Calculated properties

MgZn2Te3 [P-4m2], neutral Zn vacancy (site 2 of 2), 24-atom cell by DFT-PBEsol → average outward breathing displacement of the defect's nearest neighbours -0.188 Å, largest displacement of a host atom 0.213 Å
ZnCd2MgO4 [Pm], neutral Zn(Cd) (site 2 of 2), calculated in a cell of 32 atoms by DFT-r2SCAN → average outward breathing displacement of the defect's nearest neighbours -0.187 Å, largest displacement of a host atom 0.234 Å
MgKAs [Pmmn], neutral v(Mg), biaxially strained by -3% in the (100) plane (ordered-cell indices), supercell of 24 atoms by DFT-PBE → average outward breathing displacement of the defect's nearest neighbours 0.062 Å, largest displacement of a host atom 0.203 Å
MoWS2Te2 [P-6m2], neutral W(Te), calculated in a cell of 24 atoms by rVV10 → average outward breathing displacement of the defect's nearest neighbours -0.127 Å, largest displacement of a host atom 0.128 Å